Computed values

Sr2HfTiO6 (space group Amm2, no. 38) by mBJ -> mean electron mass 3.17 electron masses